Calculated properties

* C12H24N2O6S2V [P1]: r2SCAN+rVV10 shear modulus G 6.5 GPa, modulus of elasticity in tension 17.0 GPa, Poisson ratio 0.31, calculated density 1.64 g/cm³, bulk modulus 12.9 GPa, universal anisotropy 2.5